DFT results

a wurtzite ZnO(0001) film sandwiched between C-terminated TiC(111) electrodes under short-circuit conditions (8 cation planes thick, rock-salt TiC strained to fit the film, abrupt single-domain model, at the interface that the polarization points toward) was studied in r²SCAN+rVV10 (remark: not checked against measurements; the electrode is strained by up to 5.7%; an electrode reconstructed), where its areal density of Zn(film)–C(electrode) contacts equals 11.1 per nm², its shortest Zn(film)–C(electrode) distance equals 2.03 angstrom, its average contact length d_avg from zinc in the film to carbon in the electrode equals 2.03 angstrom, its areal density of Zn(film)–Ti(electrode) contacts equals 33.3 per nm², its shortest Zn(film)–Ti(electrode) distance equals 3.19 angstrom and its average contact length d_avg from zinc in the film to titanium in the electrode equals 3.22 angstrom.